Calculated properties

Crystal  Symmetry  Case  Functional  Remark  Result
α-quartz SiO$_{2}$  P3$_{2}$21  Ge-N pair (GeSi–NO), charge +1, spin 1, about C1 symmetry, nucleus: O with 1 Si at 1.63 Å and 1 Ge at 1.71 Å, 2.7 Å from the atom with the most spin  r²SCAN on HSE06 geometries  in a test radical the isotropic part was over 25% off the all-electron value  Fermi contact hyperfine coupling a$_{iso}$ of ¹⁷O -8.96 MHz; ¹⁷O axial hyperfine parameter b with A∥ = a + 2b -3.46 MHz
alpha-Al$_{2}$O$_{3}$  R$\bar{3}$c  C-on-O substitution (CO), charge +3, spin 1/2, about C1 symmetry, nucleus: O with 4 Al at 1.85 to 1.97 Å, 2.52 Å from the atom with the most spin  DD-PBE0 on HSE06 geometries  -  Fermi contact hyperfine coupling a$_{iso}$ of ¹⁷O -16.4 MHz; ¹⁷O axial hyperfine parameter b with A∥ = a + 2b -7.38 MHz; ¹⁷O quadrupolar coupling constant C$_{Q}$ 2.82 MHz; atomic spin population (Voronoi partitioning) 0.041 electrons
monoclinic HfO$_{2}$  P2$_{1}$/c  W interstitial defect (W$_{i}$), charge -1, spin 1/2, about C1 symmetry, nucleus: O with 4 Hf at 2.15 to 2.26 Å, 3.03 Å from the atom with the most spin  r²SCAN on HSE06 geometries  in a test radical the isotropic part was over 25% off the all-electron value  Fermi contact hyperfine coupling a$_{iso}$ of ¹⁷O -46.0 MHz; ¹⁷O axial hyperfine parameter b with A∥ = a + 2b -6.86 MHz
InGaZnO$_{4}$  P2/m  Co-on-Ga substitution (CoGa), Ga and Zn ordered in rows, charge 0, spin 2, about Cs symmetry, nucleus: O with 1 Co at 1.98 Å and 3 In at 2.20 to 2.22 Å, 1.98 Å from the atom with the most spin  PBEsol on HSE06 geometries  -  Fermi contact hyperfine coupling a$_{iso}$ of ¹⁷O -15.3 MHz; ¹⁷O axial hyperfine parameter b with A∥ = a + 2b -3.27 MHz; ¹⁷O quadrupolar coupling constant C$_{Q}$ -0.74 MHz; atomic spin population (Voronoi partitioning) 0.134 electrons
wurtzite ZnO  P6$_{3}$mc  native O interstitial (O$_{i}$), charge +1, spin 1/2, about C1 symmetry, nucleus: O with 1 O at 1.32 Å and 2 Zn at 2.07 Å, part of the defect and with the most spin, mean of 2 alike  PBEsol on HSE06 geometries  -  Fermi contact hyperfine coupling a$_{iso}$ of ¹⁷O -18.2 MHz; ¹⁷O axial hyperfine parameter b with A∥ = a + 2b -61.9 MHz; ¹⁷O quadrupolar coupling constant C$_{Q}$ 13.5 MHz; atomic spin population (Voronoi partitioning) 0.355 electrons